wurtzite CoO(0001) with 5.7 bridging OH per nm² (a model of cobalt's native oxide) versus amorphous SiO2 with 4.1 OH per nm², initial uptake of MoCl5 with no inhibitor, precursor at 10 Pa / transition-state theory on optB88-vdW//r2SCAN+rVV10 (no better than guessing on published processes) (remark: r2SCAN+rVV10 missed its lab check on sticking probabilities; first steps on ideal surfaces, not a film's selectivity; one patch of a glass that a learned potential made; the slab has a lower form; this approach missed its lab check on selectivity; this method nearly closes the oxide's gap; uptake on SiO2 may be too low; uptake on oxidised Co may be too high) / log10(rate on oxidised Co / rate on SiO2) at 250 °C: 0.0 / log10(rate on oxidised Co / rate on SiO2) at 400 °C: 0.4 / log10(rate on oxidised Co / rate on SiO2) at 550 °C: 1.0